At the HISS level, Fe2HfF8 (I-42m) shows a calculated electronic band gap of 5.73 eV.